Computed values

BiInSe3, neutral indium antisite on the bismuth site (In(Bi)) in a sheet, 35-atom host supercell; PBEsol (remark: doubtful); E_vac − E_VBM: 5.79 eV
hexagonal-diamond Ge, (10-10) facet, H-terminated 10.4 Å slab; HSE06; E_vac − E_VBM: 4.69 eV
PdPtSe2S2 in P-1, 2D form, 1L; LDA; E_vac − E_VBM: 5.53 eV
CaBiS2F in P4/nmm, 2D form, 2L; r2SCAN+D3(BJ); E_vac − E_VBM: 5.01 eV
BN in P-6m2, 2D form, 1L; PBEsol; E_vac − E_VBM: 6.00 eV
alpha-SnO, 2D form, 2L; PBEsol+D3(BJ); E_vac − E_VBM: 4.44 eV [expt.: SnO (P4/nmm): ionisation energy = 4.65 eV (film, p-type, measured in air, photoelectron spectroscopy in air)]
HfZr2S6, neutral Zr vacancy in a sheet, 27-atom cell; r2SCAN (remark: doubtful); E_vac − E_VBM: 6.73 eV
CdI2-type HfS2, 2D form, 4L; MS2; E_vac − E_VBM: 6.55 eV
β-GaSe, 2D form, 3L; HSE06; E_vac − E_VBM: 5.76 eV [expt.: GaSe (phase not stated): ionisation energy = 5.4 eV]
BiSb3Te6, sheet; RPBE; E_vac − E_VBM: 4.83 eV
Mg2SnS3 in P-3m1, (10-10) facet, 9.8 Å thick film; PBEsol; E_vac − E_VBM: 4.24 eV
alpha-PbO2-type GeO2, (100) facet, 6.6 Å thick film; revPBE; E_vac − E_VBM: 8.27 eV
ordered In0.5Ga0.5S in P63mc, 2D form, 4L; optB88-vdW (remark: doubtful); E_vac − E_VBM: 6.30 eV
ordered In0.5Ga0.5P in P3m1, (11-20) facet, 6.0 Å thick film; HSE06@PBE; E_vac − E_VBM: 5.94 eV
Tl2O in R-3m, 2D form, 1L; HSE06; E_vac − E_VBM: 5.18 eV
ordered Ge0.25Si0.75 in Fmm2, (100) facet, H-terminated 11.7 Å slab; PBEsol; E_vac − E_VBM: 4.50 eV
InGa2Al3Te6, 2D form; PBEsol+D3 (remark: doubtful); E_vac − E_VBM: 5.17 eV
MoSTe, neutral Mo vacancy in a sheet, under +1% of biaxial strain in its plane, 36-atom cell; PBE (remark: doubtful); E_vac − E_VBM: 4.43 eV
ordered GaSe0.75S0.25, neutral selenium antisite on the gallium site (Se(Ga)) (site 4 of 4) in a sheet, 32-atom host supercell; r2SCAN (remark: doubtful); E_vac − E_VBM: 5.59 eV
ordered GaSe0.5S0.5 in P3m1, 2D form, 1L; PBE+D3(BJ) (remark: doubtful); E_vac − E_VBM: 6.15 eV
SnPbO2 in P4/nmm, 2D form, 2L; rev-vdW-DF2; E_vac − E_VBM: 5.46 eV
BeGeAs2 in R3m, (11-20) facet, 9.7 Å thick film; PBE; E_vac − E_VBM: 5.03 eV
zinc-blende ZnSe, (110) facet, 15.9 Å thick film; PBE; E_vac − E_VBM: 5.64 eV [expt.: ionisation energy = 6.82 eV ((110) face, photothreshold)]
ordered Hf0.5Ti0.5O2 in C2/m, (001) facet, 6.5 Å thick film; PBEsol; E_vac − E_VBM: 6.73 eV